compound  symmetry  method  remark  E_f [eV atom⁻¹]
Mg2SnZnO4  P2/m  HSE06  -  -1.76
In3BN2Sb2  Pm  BEEF-vdW  doubtful: it includes the strain energy of another functional's geometry  0.11
Ag4Sn  R-3m  BEEF-vdW  -  0.06
Pd5Mg  C2/m  PET-OMat-S (machine-learned potential)  -  -0.34
GeC  P3m1  r²SCAN+D3(BJ)  -  0.30
WMo2O8  C2/m  r²SCAN  doubtful: it includes the strain energy of another functional's geometry  -2.10
Pb3Mg2Se2Te3  R3m  r²SCAN  -  -0.77
MoSeTe  Cm  LDA  -  -0.42
LiAc2OsSe6  Fm-3m  SevenNet-0 (machine-learned potential)  -  -1.00
ZrTeBrI  R3m  PET-OMat-S+D3(BJ) (machine-learned potential)  -  -0.74
Au2CdSiSe3Te  Cm  HSE06  -  -0.28
BaSbAsO6  P-31m  MACE-MPA-0 (machine-learned potential)  -  -1.97
Th4N2Sb2SO  C222  GGA-PBEsol  -  -1.79
MgPtF6  P-31c  GGA-PBEsol  -  -2.18
In2GaAl2P5  I-4m2  optB86b-vdW  doubtful: it includes the strain energy of another functional's geometry  -0.41
NbRh2Co  P4/mmm  GGA-PBEsol  -  -0.41
TaW2B4  Immm  LDA  -  -0.56
InAlB2N4  I-42m  RPA@r²SCAN  -  -0.50
Fe2Ir4GaAl  P4/mmm  LDA  -  -0.28
UPO  P4/nmm  GGA-PBEsol  -  -1.87
ordered RuGe0.4Si0.6  P2/m  MACE-MPA-0 (machine-learned potential)  -  -0.47
MgScPd2  Cmmm  r²SCAN  -  -0.83
C6H12AgN2O8  P-1  r²SCAN  doubtful: it includes the strain energy of another functional's geometry  -0.54
La2Pt  R-3m  GGA-PBEsol  -  -0.71
AgAuGaBO4  I-4  r²SCAN  -  -1.32
Au4Cu3Zn  I4/mmm  LDA  doubtful: it includes the strain energy of another functional's geometry  -0.10
Ir3CuAl3  R3m  SevenNet-0 (machine-learned potential)  -  -0.25
Li9NS3  Pm-3m  LAK  -  -1.18
chalcopyrite MgSiP2  I-42d  HSE06  -  -0.50
LaIr3B  Pm-3m  PET-OMat-S (machine-learned potential)  -  -0.49
In3Al2P4Sb  R3m  r²SCAN  -  -0.38
Fe9Co2Pt  P4/mmm  GGA-PBEsol  -  -0.02